Relaxed structures from a DFT study of Be on Ga's site at the perfect screw dislocation in GaAs (F-43m)

They can include metastable forms and reference structures, such as a clean host or a free molecule. Learned potentials proposed many of the starting structures, and made any amorphous part.

The defect in the dipole's cell (As288BeGa287, charge +1), relaxed in r2SCAN:
576
Lattice="21.2493 -19.6576 2.0034 20.655 19.6576 -2.0062 0 0 16.0337" pbc="T T T"
Ga 30.111 10.229 -0.986
As 27.783 9.451 -0.767
Ga 13.838 6.889 -0.675
As 13.843 9.342 -0.742
As 25.459 6.195 -0.574
Ga 16.154 10.181 -0.592
Ga 23.118 10.269 -0.574
As 16.155 12.636 -0.552
Ga 25.43 13.559 -0.603
As 18.506 6.127 -0.505
Ga 20.812 6.972 -0.493
As 20.807 9.426 -0.531
As 23.113 12.723 -0.508
Ga 18.462 13.48 -0.466
Ga 18.532 3.675 -0.361
As 18.441 15.933 -0.316
Ga 20.739 16.789 -0.291
Ga 23.228 0.444 -0.036
Ga 40.725 0.404 0.019
As 20.657 19.238 -0.03
Ga 33.78 0.312 0.085
Ga 5.789 0.481 0.112
As 25.7 -3.645 0.398
Ga 14.124 -2.956 0.383
As 5.688 2.921 0.386
Ga 35.986 3.621 0.432
Ga 28.016 -2.812 0.483
As 31.623 -0.713 0.505
As 33.677 2.757 0.6
Ga 8.003 3.692 0.623
As 11.855 -3.885 0.692
As 8.009 6.158 0.738
Ga 11.814 -6.3 0.768
As 30.425 -6.951 0.86
Ga 31.302 6.94 0.878
As 10.339 9.393 0.993
As 31.294 9.398 0.964
As 9.463 -6.975 1.111
Ga 10.329 6.933 1.069
Ga 32.761 -6.223 1.241
Ga 28.941 3.727 1.245
As 28.97 6.174 1.174
Ga 12.678 10.139 1.235
As 32.763 -3.782 1.32
As 12.725 2.782 1.333
Ga 26.612 10.287 1.27
As 15.015 6.09 1.377
Ga 24.288 7.011 1.438
As 17.322 9.38 1.43
As 24.292 9.463 1.412
As 26.616 12.744 1.353
Ga 7.041 -2.769 1.526
Ga 15.026 3.633 1.521
As 21.981 6.165 1.519
Ga 17.326 6.926 1.476
Ga 19.632 10.222 1.476
As 19.625 12.676 1.532
Ga 14.995 13.434 1.453
Ga 21.933 13.52 1.522
As 4.74 -3.64 1.582
Ga 35.055 -2.942 1.629
As 26.64 2.923 1.557
As 10.713 -0.57 1.661
As 19.702 2.854 1.68
Ga 21.998 3.712 1.656
As 21.899 15.971 1.685
Ga 12.946 0.368 1.919
As 17.499 -0.452 2.031
As 35.043 -0.486 2.002
As 24.43 -0.385 1.994
Ga 2.282 0.438 2.004
Ga 19.787 0.409 1.98
Ga 26.715 0.491 1.95
As 6.958 -0.335 2.096
Ga 37.317 0.373 2.058
As 20.008 -16.804 2.289
Ga 22.312 -15.952 2.306
As 22.207 -3.683 2.296
Ga 17.57 -2.903 2.28
Ga 24.509 -2.831 2.341
As 22.287 -13.497 2.444
As 19.93 -6.982 2.444
As 15.27 -3.753 2.405
As 37.193 2.82 2.379
Ga 4.535 3.73 2.408
Ga 17.635 -12.736 2.489
Ga 24.598 -12.662 2.519
As 17.626 -10.28 2.54
Ga 19.94 -9.439 2.493
Ga 15.281 -6.207 2.538
Ga 22.241 -6.139 2.451
As 15.318 -13.576 2.584
As 24.596 -10.202 2.551
As 26.918 -6.903 2.612
As 29.269 -3.617 2.619
Ga 10.613 -2.916 2.611
Ga 12.969 -9.482 2.75
Ga 26.91 -9.362 2.685
As 9.174 3.009 2.724
Ga 32.463 3.606 2.705
As 12.97 -7.032 2.768
Ga 29.248 -6.093 2.793
As 32.473 6.075 2.814
Ga 30.116 10.246 3.017
Ga 9.075 0.604 3.071
As 30.146 2.789 3.14
As 11.523 6.103 3.142
As 33.945 -7.08 3.241
Ga 8.291 -6.1 3.179
Ga 11.522 3.637 3.233
Ga 27.78 7.009 3.205
As 27.787 9.461 3.232
Ga 31.591 -2.921 3.301
Ga 13.843 6.902 3.347
As 13.84 9.357 3.287
As 8.316 -3.631 3.359
As 25.465 6.199 3.428
Ga 16.155 10.183 3.424
Ga 23.114 10.262 3.433
Ga 25.426 13.549 3.402
As 18.496 6.118 3.505
Ga 20.804 6.966 3.515
As 20.802 9.42 3.478
As 16.153 12.637 3.47
As 23.11 12.715 3.499
As 36.245 -3.77 3.604
Ga 3.545 -2.833 3.649
As 16.211 2.813 3.587
Ga 18.517 3.664 3.646
Ga 25.462 3.751 3.553
Ga 18.461 13.48 3.55
Ga 38.539 -2.911 3.719
Be 29.933 0.666 3.695
As 23.172 2.893 3.675
As 18.436 15.934 3.708
Ga 20.734 16.791 3.729
As 38.509 -0.46 3.998
As 3.385 -0.394 3.992
As 20.976 -0.42 3.996
As 27.977 -0.31 3.986
Ga 16.26 0.375 3.972
Ga 23.256 0.447 3.952
Ga 40.785 0.405 4.027
As 20.657 19.239 4.017
As 13.935 -0.483 4.072
Ga 5.653 0.438 4.076
Ga 33.944 0.367 4.059
As 23.481 -16.77 4.287
Ga 18.842 -15.988 4.327
As 18.741 -3.725 4.296
Ga 21.04 -2.871 4.268
As 31.686 -0.555 4.252
Ga 18.765 -6.18 4.442
As 25.71 -3.635 4.402
Ga 14.079 -2.926 4.39
As 5.71 2.906 4.396
Ga 36.022 3.645 4.44
As 18.812 -13.533 4.471
As 25.763 -13.474 4.53
Ga 21.124 -12.691 4.457
As 21.112 -10.235 4.499
Ga 23.426 -9.397 4.538
As 16.455 -7.023 4.527
As 23.419 -6.937 4.48
Ga 28.015 -2.771 4.477
Ga 14.146 -12.772 4.631
Ga 16.459 -9.478 4.56
Ga 25.735 -6.099 4.571
As 33.716 2.79 4.592
Ga 28.077 -12.656 4.703
As 14.145 -10.319 4.704
As 28.079 -10.202 4.711
As 11.746 -3.664 4.678
Ga 7.997 3.831 4.683
Ga 11.762 -6.148 4.767
As 7.988 6.253 4.761
Ga 30.406 -9.428 4.942
As 30.417 -6.97 4.86
Ga 31.296 6.946 4.864
As 10.339 9.41 5.002
As 31.292 9.402 4.965
As 9.454 -6.95 5.125
Ga 28.937 3.74 5.139
Ga 10.334 6.952 5.075
Ga 32.769 -6.303 5.209
As 28.964 6.184 5.163
As 32.809 -3.881 5.26
Ga 12.667 10.176 5.261
Ga 26.606 10.28 5.272
As 12.717 2.734 5.372
As 15.009 6.073 5.393
Ga 24.286 7.007 5.438
As 17.321 9.376 5.443
As 24.289 9.457 5.418
As 26.604 12.732 5.362
Ga 7.06 -2.811 5.502
Ga 15.023 3.61 5.543
As 21.98 6.162 5.523
Ga 17.322 6.919 5.488
Ga 19.633 10.221 5.486
As 19.629 12.676 5.543
Ga 14.982 13.442 5.468
Ga 21.939 13.523 5.532
As 4.745 -3.656 5.585
Ga 35.08 -2.97 5.612
As 26.642 2.935 5.559
Ga 9.037 0.554 5.678
As 19.699 2.853 5.68
Ga 21.993 3.711 5.654
As 21.91 15.977 5.694
Ga 19.784 0.405 5.942
Ga 26.672 0.495 5.875
As 17.503 -0.46 5.97
As 35.143 -0.511 5.959
As 6.828 -0.391 6.029
As 24.406 -0.39 6.003
Ga 37.392 0.375 6.041
Ga 12.847 0.329 6.135
Ga 2.291 0.439 6.061
As 20.017 -16.804 6.297
Ga 22.318 -15.957 6.313
As 22.211 -3.682 6.309
Ga 17.563 -2.907 6.271
Ga 24.516 -2.838 6.348
As 15.265 -3.76 6.384
As 37.205 2.813 6.383
Ga 4.534 3.729 6.392
As 22.292 -13.502 6.451
Ga 17.643 -12.725 6.498
Ga 24.602 -12.664 6.53
Ga 19.943 -9.434 6.504
As 19.932 -6.979 6.457
Ga 15.281 -6.213 6.531
Ga 22.243 -6.139 6.462
As 15.329 -13.56 6.6
As 17.629 -10.271 6.553
As 24.591 -10.209 6.558
As 26.9 -6.935 6.616
As 29.218 -3.676 6.603
Ga 12.966 -9.479 6.72
Ga 26.909 -9.394 6.688
As 12.963 -7.026 6.714
As 9.169 2.869 6.658
Ga 32.517 3.659 6.685
Ga 29.223 -6.141 6.796
Ga 10.61 -3.017 6.825
As 31.73 -0.644 6.781
As 32.47 6.115 6.814
Ga 30.109 10.232 7.024
Ga 31.552 -3.074 7.148
As 10.694 -0.592 7.086
As 11.506 6.104 7.146
Ga 8.27 -6.111 7.199
As 30.122 3.013 7.165
Ga 11.478 3.64 7.209
Ga 27.77 7.007 7.203
As 27.78 9.454 7.234
As 33.916 -7.031 7.279
As 13.834 9.359 7.293
As 8.273 -3.655 7.399
Ga 29.824 0.656 7.401
As 25.456 6.198 7.433
Ga 13.834 6.9 7.352
Ga 16.151 10.185 7.433
Ga 23.12 10.267 7.441
Ga 25.432 13.558 7.413
As 18.507 6.125 7.514
Ga 20.814 6.971 7.522
As 20.809 9.424 7.487
As 16.145 12.64 7.479
As 23.116 12.721 7.509
As 36.216 -3.763 7.628
As 16.238 2.814 7.603
Ga 25.446 3.753 7.551
Ga 18.455 13.481 7.557
Ga 38.515 -2.91 7.735
Ga 3.559 -2.824 7.654
As 23.157 2.893 7.677
Ga 18.531 3.674 7.654
As 18.427 15.934 7.715
Ga 20.728 16.787 7.734
Ga 33.844 0.344 7.888
As 38.452 -0.463 8.043
As 3.485 -0.382 8.019
As 20.923 -0.419 7.996
As 27.789 -0.407 8.02
Ga 16.427 0.379 7.969
Ga 23.206 0.447 7.951
As 20.64 19.234 8.012
As 14.187 -0.506 8.056
Ga 40.733 0.401 8.055
Ga 5.789 0.482 8.137
As 23.478 -16.767 8.303
Ga 18.851 -15.987 8.337
As 18.725 -3.719 8.301
Ga 21.025 -2.869 8.272
Ga 18.756 -6.175 8.45
As 25.703 -3.654 8.415
Ga 14.123 -2.956 8.398
As 5.689 2.923 8.406
Ga 35.995 3.614 8.436
As 18.814 -13.535 8.477
As 25.766 -13.473 8.543
Ga 21.125 -12.695 8.464
As 21.112 -10.24 8.507
Ga 23.425 -9.403 8.549
As 16.444 -7.012 8.536
As 23.414 -6.945 8.491
Ga 28.033 -2.866 8.526
Ga 14.147 -12.737 8.637
Ga 16.454 -9.468 8.57
Ga 25.73 -6.118 8.583
As 33.667 2.749 8.58
Ga 8.004 3.696 8.642
Ga 28.073 -12.636 8.748
As 14.13 -10.278 8.71
As 28.076 -10.186 8.739
As 11.855 -3.885 8.708
Ga 11.814 -6.299 8.783
As 8.01 6.163 8.757
As 30.403 -6.955 8.873
Ga 31.295 6.952 8.888
Ga 30.409 -9.419 8.958
As 10.335 9.406 9.013
As 31.292 9.407 8.978
As 9.462 -6.973 9.126
Ga 10.33 6.942 9.088
Ga 32.716 -6.164 9.224
Ga 28.877 3.803 9.216
As 28.947 6.23 9.181
As 32.695 -3.689 9.285
Ga 12.656 10.204 9.251
Ga 26.613 10.285 9.28
As 12.726 2.783 9.35
As 15.017 6.091 9.394
Ga 24.288 7.011 9.45
As 17.323 9.382 9.449
As 24.294 9.462 9.427
As 26.619 12.742 9.367
Ga 7.043 -2.769 9.544
Ga 15.028 3.633 9.539
As 21.983 6.163 9.534
Ga 17.329 6.926 9.495
Ga 19.634 10.221 9.493
As 19.625 12.675 9.549
Ga 14.968 13.467 9.467
Ga 21.934 13.517 9.539
As 4.743 -3.642 9.6
Ga 35.022 -2.924 9.614
As 26.606 2.939 9.564
As 10.716 -0.57 9.679
As 19.701 2.852 9.694
Ga 21.995 3.711 9.668
As 21.899 15.968 9.702
Ga 12.95 0.368 9.937
Ga 26.59 0.51 9.935
As 17.496 -0.455 10.042
As 34.877 -0.484 9.96
As 24.347 -0.397 9.993
Ga 2.27 0.436 10.034
Ga 19.781 0.407 9.988
Ga 37.206 0.362 10.042
As 6.962 -0.335 10.115
As 20.011 -16.807 10.311
Ga 22.314 -15.954 10.327
As 22.199 -3.69 10.311
Ga 17.57 -2.906 10.294
As 15.27 -3.754 10.421
Ga 24.501 -2.844 10.355
As 37.167 2.808 10.395
Ga 4.534 3.73 10.428
As 22.285 -13.501 10.463
Ga 17.633 -12.741 10.503
Ga 24.597 -12.666 10.538
Ga 19.938 -9.444 10.51
As 19.925 -6.987 10.461
Ga 22.236 -6.146 10.47
As 15.313 -13.581 10.595
As 17.623 -10.284 10.556
As 24.591 -10.208 10.569
As 26.902 -6.917 10.635
Ga 15.282 -6.207 10.554
Ga 10.615 -2.916 10.628
Ga 26.903 -9.372 10.705
As 29.234 -3.656 10.651
As 9.176 3.011 10.742
Ga 32.497 3.637 10.713
Ga 12.97 -9.479 10.765
As 12.97 -7.03 10.784
Ga 29.231 -6.125 10.821
As 32.474 6.098 10.822
Ga 30.117 10.248 11.037
Ga 9.079 0.605 11.088
Ga 8.293 -6.101 11.195
As 30.108 3.024 11.155
Ga 11.524 3.64 11.25
As 11.523 6.108 11.158
Ga 27.768 7.03 11.233
As 33.896 -6.989 11.262
Ga 31.521 -2.896 11.285
As 13.834 9.378 11.286
As 27.783 9.475 11.252
As 8.318 -3.632 11.376
As 25.458 6.206 11.447
Ga 13.841 6.917 11.354
Ga 16.15 10.197 11.434
Ga 25.429 13.543 11.418
Ga 29.863 0.675 11.511
As 18.501 6.115 11.521
Ga 20.809 6.963 11.532
As 20.806 9.417 11.494
Ga 23.118 10.259 11.451
As 16.142 12.654 11.475
As 23.113 12.712 11.515
As 36.187 -3.735 11.622
As 16.216 2.81 11.603
Ga 25.445 3.762 11.576
Ga 18.453 13.489 11.56
Ga 38.494 -2.899 11.734
Ga 3.545 -2.837 11.666
As 23.161 2.893 11.692
Ga 18.522 3.661 11.664
As 18.421 15.943 11.712
Ga 20.723 16.792 11.738
As 38.396 -0.452 12.017
As 3.388 -0.398 12.011
As 20.951 -0.424 12.011
As 27.75 -0.373 11.963
Ga 16.266 0.373 11.99
Ga 23.219 0.446 11.972
Ga 40.705 0.399 12.045
As 20.635 19.24 12.015
As 13.94 -0.483 12.089
Ga 33.76 0.327 12.084
Ga 5.655 0.437 12.094
As 23.479 -16.772 12.309
Ga 18.825 -16 12.342
As 18.736 -3.728 12.313
Ga 21.034 -2.874 12.285
As 31.568 -0.666 12.263
As 25.684 -3.648 12.426
Ga 14.081 -2.927 12.407
As 5.711 2.905 12.414
As 18.801 -13.544 12.487
As 25.763 -13.473 12.549
Ga 21.115 -12.7 12.475
As 21.105 -10.242 12.517
As 16.454 -7.023 12.544
As 23.409 -6.945 12.501
Ga 18.763 -6.182 12.459
Ga 27.998 -2.824 12.528
Ga 35.986 3.624 12.458
Ga 14.152 -12.765 12.645
Ga 16.46 -9.478 12.577
Ga 23.42 -9.404 12.557
Ga 25.724 -6.111 12.598
As 33.674 2.766 12.612
Ga 28.077 -12.652 12.723
As 14.146 -10.314 12.719
As 28.08 -10.197 12.732
As 11.748 -3.664 12.695
Ga 7.998 3.831 12.7
Ga 11.763 -6.147 12.785
As 7.989 6.254 12.779
As 30.417 -6.955 12.888
Ga 31.301 6.944 12.898
Ga 30.407 -9.415 12.967
As 10.341 9.414 13.02
As 31.294 9.401 12.984
As 9.455 -6.949 13.143
Ga 10.334 6.955 13.092
Ga 28.892 3.79 13.237
As 28.953 6.221 13.196
Ga 32.743 -6.194 13.265
As 32.728 -3.748 13.339
Ga 12.669 10.185 13.266
Ga 26.607 10.277 13.301
As 12.719 2.733 13.388
As 15.011 6.073 13.397
As 17.321 9.379 13.449
As 24.29 9.457 13.44
As 26.605 12.73 13.384
Ga 7.062 -2.813 13.517
As 21.982 6.161 13.545
Ga 17.323 6.92 13.5
Ga 24.287 7.007 13.466
Ga 19.633 10.222 13.498
Ga 14.982 13.459 13.48
Ga 21.939 13.523 13.543
As 4.749 -3.661 13.6
Ga 35.029 -2.924 13.648
As 26.616 2.937 13.579
Ga 15.025 3.609 13.554
As 19.628 12.678 13.55
Ga 9.041 0.553 13.693
As 19.702 2.852 13.702
Ga 21.997 3.709 13.681
As 21.91 15.978 13.7
Ga 26.617 0.502 13.938
As 17.507 -0.46 13.994
As 34.964 -0.482 14.039
As 6.833 -0.393 14.043
As 24.363 -0.39 14.016
Ga 19.789 0.404 13.973
Ga 2.276 0.438 14.067
Ga 37.253 0.363 14.082
Ga 12.851 0.328 14.152
As 19.997 -16.809 14.316
Ga 22.304 -15.962 14.33
As 22.199 -3.686 14.329
Ga 17.564 -2.907 14.29
As 15.266 -3.76 14.402
Ga 24.499 -2.835 14.373
As 37.174 2.809 14.407
Ga 4.53 3.728 14.407
As 22.286 -13.505 14.469
Ga 17.631 -12.737 14.515
Ga 24.599 -12.663 14.547
Ga 19.937 -9.441 14.522
As 19.926 -6.984 14.476
Ga 15.282 -6.213 14.549
Ga 22.236 -6.143 14.482
As 15.315 -13.575 14.616
As 17.623 -10.28 14.57
As 24.594 -10.206 14.576
As 26.915 -6.919 14.639
As 29.257 -3.627 14.64
Ga 12.968 -9.479 14.74
Ga 26.913 -9.382 14.708
As 12.964 -7.026 14.731
As 9.17 2.866 14.673
Ga 32.511 3.64 14.727
Ga 29.242 -6.099 14.823
Ga 10.612 -3.018 14.842
As 32.478 6.103 14.84
As 10.697 -0.593 15.102
Ga 8.271 -6.112 15.218
As 30.14 2.977 15.154
Ga 11.478 3.638 15.224
As 11.508 6.1 15.16
As 33.921 -7.023 15.286
Ga 31.557 -2.854 15.318
Ga 27.775 7.002 15.254
As 8.274 -3.656 15.416
As 36.212 -3.746 15.638
Ga 29.977 0.618 15.576
As 16.238 2.815 15.618
Ga 25.455 3.749 15.594
Ga 38.512 -2.903 15.747
Ga 3.56 -2.826 15.665
As 23.165 2.89 15.706
As 38.442 -0.455 16.036
As 3.485 -0.383 16.021
As 20.937 -0.416 16.03
As 27.806 -0.363 15.961
Ga 16.429 0.381 15.99
As 14.189 -0.506 16.075
As 23.473 -16.769 16.316
As 18.724 -3.718 16.321
Ga 21.024 -2.866 16.295
Ga 18.826 -15.995 16.354
As 18.806 -13.54 16.495
Ga 21.118 -12.698 16.48
As 21.11 -10.241 16.524
As 23.417 -6.943 16.508
Ga 18.755 -6.174 16.468
As 25.765 -13.474 16.559
Ga 16.453 -9.468 16.587
Ga 23.424 -9.401 16.565
As 16.444 -7.012 16.554
Ga 25.732 -6.107 16.598
Ga 14.146 -12.74 16.658
As 14.131 -10.281 16.728
Ga 28.072 -12.635 16.764
As 28.079 -10.185 16.756
Ga 30.41 -9.414 16.975
